Computed values

crystal  space group  case  method  remark  result
fcc Al Σ5 (310)[001] symmetric tilt grain boundary with Si segregant  -  substitutional (Al replaced), solute loading 0.99 atoms per nm²  r2SCAN + Landauer transport  this method missed its lab check on pure metals' clean boundaries; may not be converged  Δγ_GB (specific resistance change from the clean GB) 0.006 fΩ m²; specific resistance 0.351 fΩ m²; mean electron reflectance 33.5 %; ballistic Landauer conductance per unit area 0.9546 ×10¹⁵ S/m²
the reaction CH3CH2OH* + O* → CH3CH2O* + OH* on Mo(110)  -  -  harmonic transition-state theory on RPBE//rev-vdW-DF2  -  log₁₀(k_1/s⁻¹), forward step, per site with θ = 1 for each adsorbed reactant, T = 200 °C 10.7; log₁₀(k_1/s⁻¹), forward step, per site with θ = 1 for each adsorbed reactant, T = 300 °C 11.1; log₁₀(k_1/s⁻¹), forward step, per site with θ = 1 for each adsorbed reactant, T = 400 °C 11.3; log10 k_b (s⁻¹ per site, unit coverages) at 300 °C 8.7
fivefold-coordinated site on GaF3(01-12)  -  reaction Ga* + 3 F* + 3 HNMe2(g) → Ga vacancy + Ga(NMe2)3(g) + 3 HF(g) at a top Ga atom (originally bonded to 5 F), surface area of 2.01 nm² per cell  rev-vdW-DF2//r2SCAN+rVV10  r2SCAN+rVV10 missed its lab check on which materials etch  total reaction energy per atom removed 5.11 eV
one Rh adatom at the A step of Ru(0001), the step with a square microfacet  -  -  r2SCAN+rVV10  this method missed its lab check on barriers; the slab's magnetism may be an artefact  hop barrier on the terrace at the top of the step 0.508 eV; activation energy for adatom hopping along the foot of the step 0.949 eV; step-down diffusion barrier via atomic exchange, relative to the upper-edge site 0.646 eV; E_ES (exchange), descent saddle relative to terrace saddle 0.215 eV
N2O on amorphous SiO2 with 4.1 Si-CH3 groups/nm²  -  molecularly adsorbed at 0.69 per nm²  r2SCAN+rVV10  not checked against measurements; one small patch, and a learned potential made the glass  adsorption energy (negative if bound) -0.32 eV
interstitial H in amorphous In-Ga-Zn oxide (In:Ga:Zn = 1:3:6)  -  154-atom sample no. 8  HSE06 (relaxed in HSE06)  a learned potential made the glass; not checked against measurements; the RPA puts such levels lower in energy  energy below the CB edge at which the formation energies of the most stable +1 site and the most stable -1 site cross (hydride only for charge -1) -0.63 eV; E_CBM − ε(+1/-1), each charge state in its own ground-state site -0.52 eV
process H2O2 + Mo(O)2(OH)(OMo(O)2(OH)) → Mo(O)2(OH)2 + Mo(O)2(OH)(OOH) in the aqueous phase  -  undissociated species, c = 1 mol/L, pure H2O as implicit solvent only  DLPNO-CCSD(T)/CBS//B3LYP-D4 plus ωB97M-V/SMD solvation  checked against only a few measurements  ΔG at 25 °C 25.4 kJ/mol
gaseous PtF4  -  at 10 Pa with 100 Pa N2 as the bath gas  unimolecular rate theory on r2SCAN-D4//PBE0-D3(BJ)  the same calculation in ωB97M-V missed its lab check on main-group rates; spin-orbit coupling is treated only roughly  decadic logarithm of the maximum total rate coefficient for single-step unimolecular decomposition in s⁻¹ at 100 °C -30.5; decadic logarithm of the maximum total rate coefficient for single-step unimolecular decomposition in s⁻¹ at 200 °C -21.0; decadic logarithm of the maximum total rate coefficient for single-step unimolecular decomposition in s⁻¹ at 300 °C -15.0; decadic logarithm of the maximum total rate coefficient for single-step unimolecular decomposition in s⁻¹ at 400 °C -10.8
the reaction AlH3* → AlH2* + H* on Al-terminated Al3Ti(110)  -  -  harmonic transition-state theory on RPBE//rev-vdW-DF2  -  log10 of the rate constant of the forward reaction in s⁻¹ at 200 °C 9.5; log10 of the rate constant of the forward reaction in s⁻¹ at 300 °C 10.2; log10 of the rate constant of the forward reaction in s⁻¹ at 400 °C 10.6; log10 k_b (s⁻¹ per site, unit coverages) at 300 °C 10.9; log10 of the probability of reaction per surface impingement from the gas at 300 °C 0.0
gaseous IrCl(PF3)  -  name: chloro(trifluorophosphine)iridium  ωB97M-V without VV10//ωB97X-D3(BJ)  not checked against measurements  mean static electronic polarisability 11.6 Å^3
the gas-phase reaction IrBr3 + NH3 → IrBr2(NH2) + HBr  -  -  ωB97M(2)//PBE0-D3(BJ)  not checked against measurements; a ground state's spin is unsure  ΔH_rxn at 298 K 8.2 kJ/mol
gas-phase ion-pair formation e⁻ + MnCp → Mn⁺ + Cp⁻ + e⁻  -  -  r2SCAN-D4//ωB97X-D3(BJ)  not checked against measurements  E_th (thermochemical, 0 K) 8.14 eV
gas-phase bond fission of CoCl2(OH) yielding CoCl(OH) + Cl  -  -  r2SCAN-D4//ωB97X-D3(BJ)  not checked against measurements  BDE at 0 K 2.67 eV
gas-phase reaction Zr(NMe2)(OH)3 → Zr(OH)3 + NMe2  -  -  r2SCAN-D4//PBE0-D3(BJ)  not checked against measurements  BDE at 298 K 334.4 kJ/mol
ScNi  Pm-3m  -  RPBE  not checked against measurements  S_F, summed over both spins 41.0 Å⁻²; average carrier speed at the Fermi level 5.85 ×10⁵ m/s; density of states at the Fermi level 0.720 states/(eV atom)
gas-phase reaction Zr(NEtMe)(OMe)3 → ZrH(OMe)3 + MeN=CHMe  -  -  transition-state theory on PBE0-D3(BJ)  not checked against measurements; the saddle lies below the separated products  log10 of the high-pressure-limit rate constant in s⁻¹ at 200 °C -5.5; log10 of the high-pressure-limit rate constant in s⁻¹ at 300 °C -2.2; log10 of the high-pressure-limit rate constant in s⁻¹ at 400 °C 0.1
bare (111) face of copper  -  NH3 adsorbed on a full inhibitor layer of aniline (bound by aniline → C6H6N* + ½ H2; 5.4 per nm²), 1.48 nm² supercell, gas pressure 10 Pa  transition-state theory on rev-vdW-DF2//r2SCAN+rVV10  r2SCAN+rVV10 missed its lab check on layers' densities and losses; the reference surface relaxed to a lower form  log10 of the equilibrium fractional coverage of the molecular (non-dissociated) precursor state at 250 °C, ignoring its reactions -13.0
hydroxylated (-111) surface of monoclinic HfO2, bearing 2.3 terminal and 2.3 bridging OH groups per square nanometre  -  reaction O-Hf(NEtMe)3* → O-HfH(NEtMe)2* + MeN=CHMe (β-hydride elimination; following O-H* + Hf(NEtMe)4 → O-Hf(NEtMe)3* + HNEtMe; the grafted Hf is bonded to two O of the surface), A = 1.31 nm² per surface cell  r2SCAN+rVV10  -  q_B(reacting Hf, TS) 2.47 e; q_B(reacting C, TS) 0.72 e; q_B(reacting N, TS) -1.32 e; q_B(reacting H, TS) -0.55 e
w-Al0.67Sc0.33N:(Hf,C) with Hf substituting 2.08% of cations and C substituting 2.08% of anions  -  zero external stress, random alloy modelled by one Al31Sc16HfCN47 SQS  DFT (PBEsol)  the same calculation in r2SCAN+rVV10 missed its lab check  basal-plane high-frequency permittivity ε_∞,11, 3 ∥ c 5.56; ε_∞,∥ 5.93
cubic BAs  F-43m  C on B's site, neutral, 1 unpaired electron  hybrid DFT (HSE06)  rough, as its electronic state depends on the k-points; the force constants are rough  on-site spring constant k_min of carbon in the most compliant direction 15.2 eV/Å²; C self-force constant in the principal direction of intermediate stiffness 15.2 eV/Å²; on-site force constant of C along the stiffest direction 15.3 eV/Å²
monoclinic ZrO2  -  substitutional ruthenium on the zirconium site, charge -2, atom: Zr with 7 O at 1.97 to 2.29 Å, 3.9 Å from the defect  r2SCAN ΔSCF  such values missed their lab check, which had only other elements  ΔE_B(Zr 3d) relative to the perfect crystal -0.92 eV; initial-state contribution to the Zr 3d core-level shift relative to the perfect crystal -0.59 eV; final-state contribution to the Zr 3d core-level shift relative to the perfect crystal -0.33 eV
rocksalt (RS) Zn0.67Mg0.33O supercell with 4.17 substitutional Na atoms per 100 cation sites and 2.08 compensating vacancies per 100 O sites  -  zero external stress, random alloy modelled by one Zn30Mg16Na2O47 SQS  r2SCAN+rVV10  -  ECN(O) 5.9; mean interatomic distance from O to its bonded neighbors 2.114 Å
SiH(NMe2)3 adsorbed on Si(111), with one H on each top Si atom  -  molecularly adsorbed at 0.87 per nm²  r2SCAN+rVV10  -  min. nonbonded d(Si···H), Si in adsorbate, H in surface 3.00 Å; maximum change in C–H bond length upon adsorption -0.011 Å
an isolated pair of neutral Li and Zr atoms  -  lowest electronic state found, head-on collision, by centre-of-mass energy  scalar-relativistic PBE0  not checked against measurements  distance of closest approach at 1 eV 1.867 Å; distance of closest approach at 3 eV 1.579 Å; distance of closest approach at 10 eV 1.258 Å; distance of closest approach at 30 eV 1.000 Å; distance of closest approach at 100 eV 0.719 Å; distance of closest approach at 300 eV 0.500 Å